First-principles data

1. W$_5$Si$_3$ (space group I4/mcm, tetragonal), W$_5$Si$_3$ prototype, fully relaxed shear in the (110)[001] slip system: DFT (r2SCAN) stiffness of the softest long-wavelength acoustic mode at a shear strain of 24.5% 20.0 GPa